First-principles data

formula  system  method  remark  result
model structure 2 for the SiO$_{2}$-on-Si(111) system  O dangling bond (backed by one Si) (charge 0; spin moment 1 μB; 0.7 Å into the amorphous SiO2 from the interface; nearest its centre are O at 0.0 Å, Si at 1.6 Å and O at 3.1 Å) in a stack  PBEsol on HSE06 geometries  atoms' shifts narrowly missed their lab check; one small model of the interface; not converged with the cell's size  defect-induced initial-state Si 2p core-level shift for one atom 3.8 Å from the defect center 0.03 eV; defect-induced initial-state O 1s core-level shift for one atom 3.9 Å from the defect center -0.05 eV
4H-SiC/SiO$_{2}$ heterostructure formed on the polar faces  Si vacancy (charge +2; 1.4 Å into the 4H-SiC from the interface at the C face (000-1) of 4H-SiC; nearest its centre are C at 0.5 Å, C at 1.6 Å and C at 1.6 Å) in a stack  PBEsol on HSE06 geometries  atoms' shifts narrowly missed their lab check; one small model of the interface; atoms move off their sites  defect-induced Si 2p core-level binding energy shift (initial-state approximation, single atom at 3.0 Å from the defect centre, highest-valued of 3 groups there) 1.20 eV; defect-induced initial-state O 1s core-level shift for one atom 3.0 Å from the defect center 1.27 eV; mean defect-induced chemical shift of the silicon 2p binding energy (initial state, 2 atoms, lower-valued of 2 environments at 3.1 Å from the defect centre) 1.04 eV; initial-state Si 2p core-level shift (CLS) in binding energy due to the defect for a single atom at 3.1 Å from its centre (higher in value of 2 inequivalent sites there) 1.09 eV; defect-induced initial-state Si 2p core-level shift for one atom 3.2 Å from the defect center 1.92 eV; defect-induced initial-state Si 2p core-level shift for one atom 3.3 Å from the defect center 1.92 eV